formula, symmetry, system, functional, remark, energy of substitution [eV]
VRh, P4/mmm, "nickel at the rhodium position (Ni_Rh), 1 in 16", DFT-PBEsol, -, 0.4
InGa₃Se₄, -, "germanium at the gallium position (GeGa) (site 3 of 3) in a sheet, 1 in 12", PBEsol+D3(BJ), doubtful: it includes the strain energy of another functional's geometry, 1.5
RbTe, Pbam, "barium at the rubidium position (BaRb), 1 in 16", DFT-HSE06, -, -0.5
HMnCl₃, -, "copper at the manganese position (CuMn) in a sheet, 1 in 6", r²SCAN+rVV10, not the ground state; doubtful: the cell isn't fully relaxed, 2.8
MgAgCuIn, F-43m, "Au substituting for In, 1 in 8", DFT-r2SCAN, doubtful, -0.5
Ga3AlP3Sb, Amm2, "Sn substituting for Al, 1 in 4", AM05, doubtful: it includes the strain energy of another functional's geometry, 1.4
Sn₃GeSi₁₀, Cm, "bismuth at the silicon position (BiSi) (site 9 of 10), 1 in 50", optPBE-vdW, doubtful: it includes the strain energy of another functional's geometry, 1.5
LiN₃, R3̄m, "carbon at the nitrogen position (CN) (1-fold site), 1 in 24", BEEF-vdW, -, 2.4
GeSi₄C₂, Cm, "arsenic at the silicon position (AsSi) (site 5 of 8), 1 in 24", PET-MAD-S 1.6 (machine-learned potential), -, 0.0
KHO, P2₁/c, "cesium at the potassium position (CsK), 1 in 24", DFT-r2SCAN, -, 0.4
Ti₄MoC₄N, R3̄m, "bismuth at the molybdenum position (BiMo), 1 in 4", r²SCAN+SOC, doubtful: it includes the strain energy of another functional's geometry, 8.3
La₂Ru₃Co, R3̄m, "yttrium at the lanthanum position (YLa), 1 in 8", DFT-PBEsol, -, -0.4
MgHg₂S₃, Imm2, "gallium at the mercury position (GaHg), 1 in 10", DFT-HSE06, doubtful: it includes the strain energy of another functional's geometry, -0.3
Ti₂NbSi₆, C222, "arsenic at the silicon position (AsSi) (14-fold site), 1 in 24", r²SCAN+SOC, doubtful: it includes the strain energy of another functional's geometry, -0.2
Ti5Si3, P63/mcm, "Cd substituting for Ti (15-fold site), 1 in 20", BLYP, doubtful: it includes the strain energy of another functional's geometry, 1.9
Al₂PBi, I4̄2d, "tellurium at the phosphorus position (TeP), 1 in 8", MACE-MPA-0 (machine-learned potential), -, 0.5